First-principles data

## CaZr2ON2 [I4/mmm]
r2SCAN results
modulus of rigidity (G): 137 GPa
Young's modulus: 333 GPa

## NaHf<sub>3</sub>TaC<sub>3</sub>S<sub>2</sub> [R3m]
r2SCAN results
formation enthalpy: -1.26 eV per atom

## CrVO<sub>3</sub> [R32]
r2SCAN+U results
density: 5.04 g/cm^3
energy relative to the most stable decomposition products: 13 meV atom⁻¹

## Sc6Nb21C26 [Fm-3m]
r2SCAN results
modulus of rigidity (G): 194 GPa
Young's modulus: 470 GPa

## Na<sub>3</sub>Al<sub>16</sub>Ge<sub>2</sub> [Cmmm]
r2SCAN+rVV10 results
density: 2.80 g/cm^3
energy relative to the most stable decomposition products: 41 meV atom⁻¹
cohesive energy: 3.43 eV per atom
D(E<sub>F</sub>): 0.31 per eV per atom

## Ti<sub>5</sub>Ta<sub>3</sub>Al<sub>2</sub>B<sub>4</sub>C<sub>4</sub> [P6<sub>3</sub>/mmc]
r2SCAN results
magnetic moment per atom: 0.00 Bohr magnetons per atom

## NiRuP<sub>2</sub> [Pmn2<sub>1</sub>]
r2SCAN results
mean atomic volume: 13.1 A^3/atom

## In<sub>2</sub>(CN<sub>2</sub>)<sub>3</sub> [R-3c], (01-12)-oriented surface
r2SCAN+rVV10 results
ionisation energy: 6.64 eV